We ran r²SCAN on a Si vacancy with added 2 H near the interface of HfO2/SiO2 on Si(001) (in the silicon, 3.0 Å away from interface 1 with SiO2, top (001) face) (remark: one site in one model; not checked against measurements) and found that its binding energy (positive if bound) relative to 2 separate atoms of interstitial H 6.5 Å into the Si (Fermi level at the CBM of Si) is 4.18 eV.